Simulation summary

We ran HSE06@PBE on an atomically thin sheet of InSb<sub>3</sub>Se<sub>3</sub>Te<sub>3</sub> (remark: doubtful) and found that its electron affinity is 4.6 eV.

When an atomically thin sheet of ordered Sn<sub>0.5</sub>Si<sub>0.25</sub>Ge<sub>0.25</sub>Se<sub>2</sub> (+2.4% biaxial strain in its plane) is calculated with PW91, the electron affinity is 5.8 eV.

We ran DFT-PBE on an atomically thin sheet of BiInSe<sub>2</sub>Te (remark: doubtful) and found that its electron affinity is 4.5 eV.

We ran DFT-r2SCAN on a sheet of Sn2S3Se and found that its electron affinity is 5.2 eV.

When an atomically thin sheet of GaS (gallium(II) sulfide) (+1.2% biaxial strain in its plane) is calculated with DFT-r2SCAN, the electron affinity is 3.7 eV.

When an atomically thin sheet of SbAsSe<sub>2</sub>Te is calculated with DFT-PBEsol (remark: doubtful), the electron affinity is 4.1 eV.

When an atomically thin sheet of Mg<sub>2</sub>SnBr<sub>6</sub> is calculated with DFT-HSE06, the electron affinity is 3.2 eV.

When a sheet of GeSb2Se4 is calculated with r²SCAN+rVV10 (remark: doubtful), the electron affinity is 5.6 eV.

We ran DFT-PBE on an atomically thin sheet of WS<sub>2</sub> (tungsten disulfide) and found that its electron affinity is 3.9 eV.

When a sheet of Ga2SeS (-2% biaxial strain in its plane) is calculated with revPBE (remark: doubtful), the electron affinity is 3.7 eV.

We ran DFT-PBE on an atomically thin sheet of ordered BiSbS<sub>0.5</sub>Te<sub>2.5</sub> (remark: doubtful) and found that its electron affinity is 4.7 eV.

We ran DFT-PBE on an atomically thin sheet of MoSTe (remark: doubtful) and found that its electron affinity is 4.8 eV.

When an atomically thin sheet of ordered W<sub>0.5</sub>Mo<sub>0.5</sub>S<sub>1.75</sub>Se<sub>0.25</sub> (+0.5% biaxial strain in its plane) is calculated with DFT-HSE06 (remark: doubtful), the electron affinity is 3.9 eV.

When an atomically thin sheet of PbO (lead(II) oxide) is calculated with DFT-HSE06, the electron affinity is 1.8 eV.

When an atomically thin sheet of HfSe<sub>2</sub> (hafnium diselenide) is calculated with HSEsol, the electron affinity is 4.8 eV.

When an atomically thin sheet of As<sub>2</sub>Se<sub>3</sub> (arsenic triselenide) is calculated with RPBE+D3, the electron affinity is 4.4 eV.

When an atomically thin sheet of PtAsF (+3% uniaxial strain in its plane, at right angles to a shortest lattice vector) is calculated with DFT (LDA) (remark: doubtful), the electron affinity is 4.5 eV.

We ran PBE+D3 on a sheet of Sb4Ga2Se6Te3 (+4% biaxial strain in its plane) (remark: doubtful) and found that its electron affinity is 4.3 eV.

We ran DFT-r2SCAN on an atomically thin sheet of ordered GaTe<sub>0.5</sub>Se<sub>0.5</sub> (remark: doubtful) and found that its electron affinity is 4.1 eV.

We ran DFT (LDA) on an atomically thin sheet of InTe (indium monotelluride) and found that its electron affinity is 4.0 eV.

When an atomically thin sheet of ordered InSe<sub>0.5</sub>S<sub>0.5</sub> (+0.5% biaxial strain in its plane) is calculated with HSE06@PBE (remark: doubtful), the electron affinity is 4.3 eV.

When an atomically thin sheet of TiBr<sub>2</sub> (titanium dibromide) (-1.2% uniaxial strain along a shortest lattice vector) is calculated with PBEsol+SOC, the electron affinity is 4.1 eV.

We ran SCAN on an atomically thin sheet of CuInSe<sub>2</sub> (copper indium diselenide) (on the lattice of CuInTe2) and found that its electron affinity is 4.5 eV.

We ran DFT (LDA) on an atomically thin sheet of HfSSe (+1.6% uniaxial strain along a shortest lattice vector, other dimensions held) and found that its electron affinity is 5.3 eV.

We ran DFT-PBEsol on an atomically thin sheet of ordered W<sub>0.5</sub>Mo<sub>0.5</sub>S<sub>2</sub> and found that its electron affinity is 4.0 eV.

When an atomically thin sheet of Sb<sub>2</sub>OTe<sub>2</sub> is calculated with DFT-PBE, the electron affinity is 3.7 eV.

We ran WC on an atomically thin sheet of WSSe (+2.4% biaxial strain in its plane) (remark: doubtful) and found that its electron affinity is 4.4 eV.

When an atomically thin sheet of MoO<sub>3</sub> (molybdenum trioxide) (+1% uniaxial strain in its plane, at right angles to a shortest lattice vector, other dimensions held) is calculated with HSE03, the electron affinity is 6.4 eV.

We ran DFT (LDA) on an atomically thin sheet of SnO (tin monoxide) and found that its electron affinity is 2.8 eV.

We ran revPBE on an atomically thin sheet of BiCl<sub>3</sub> (bismuth chloride) (+1.6% uniaxial strain in its plane, at right angles to a shortest lattice vector) and found that its electron affinity is 4.3 eV.

When a sheet of GaBCO is calculated with DFT-HSE06 (remark: doubtful), the electron affinity is 4.1 eV.

We ran PBE0@PBE on an atomically thin sheet of As<sub>2</sub>Te<sub>3</sub> (arsenic telluride) (-0.8% biaxial strain in its plane) and found that its electron affinity is 3.6 eV.